r²SCAN gives monoclinic SrHfGeO5 (space group C2/c) a crystal density of 6.22 g/cc, a signed distance to the hull of all other phases (positive above) of -16 meV per atom and an E_coh of 6.30 eV/atom.
r²SCAN gives the (100) facet of cubic YNi4Sn (space group F-43m) (no spin) a surface energy σ of 1.57 J/m2.
HSE predicts that tetragonal Sr4Ti3O10 (space group I4/mmm) has a computed Eg (direct) of 3.73 eV, a crystal density of 5.10 g/cc and a signed distance to the hull of all other phases (positive above) of -1 meV per atom.
r2SCAN+rVV10 predicts that monoclinic CuCrO4 (space group P2_1/m) has a magnetization M of 0.00 μ_B/atom.
r2SCAN+rVV10 predicts that BaSm2ZnSe5 (space group I4/mcm) (remark: 4f moments left out) has a magnetization M of 0.00 μ_B/atom.
r²SCAN predicts that Ta4BTe8 (space group Pbam) has a magnetization M of 0.00 μ_B/atom.
r2SCAN+rVV10 predicts that the (001) facet of monoclinic LiTl2In3F12 (space group P2_1/c) has a surface energy σ of 0.53 J/m2.
r²SCAN gives the (010) facet of orthorhombic WGaB (space group Cmcm) (remark: on (010), nearest to Ga) a H2 dissociation barrier starting from the gas-phase molecule at the r2SCAN level of 0.09 eV and a r2SCAN saddle-point energy for H2 dissociation of 0.09 eV.
RPBE predicts that the (100) surface of rutile NbO2 (space group P42/mnm) has an Ead of H using RPBE of 0.36 eV.
r2SCAN+rVV10 gives the (11-23) surface of Zn2SI2 (space group P3m1) (remark: perhaps lowered by a distortion) a surface energy σ of 0.14 J/m2.
r2SCAN+U, at the ground state's structure predicts that Cs4Na2La2H3F9 (space group Pm-3m) has an estimated energy of the trivalent cerium 5d state below the bottom of the conduction band of 1.00 eV.
r²SCAN gives hexagonal Ta2Si2N5 (space group P6_3/mmc) a bulk modulus B of 118 GPa.
r²SCAN predicts that rhombohedral Ni3In2Rh3O12 (space group R3) has a volume of 10.6 A^3/atom.
r²SCAN predicts that rhombohedral Li4MgO3 (space group R-3m) has a G of 85 GPa and an elastic modulus of 202 GPa.
the study of adsorption in HSE06 (starting from r2SCAN+rVV10's structures) gives the (10-14) surface of NaScTe2 (space group R-3m) (slab: large) an E_ads of CO (HSE06) of -0.57 eV.
GGA-PBEsol predicts that cubic TiTa15Pt16Ga16 (space group I-43m) has a bulk modulus B of 191 GPa.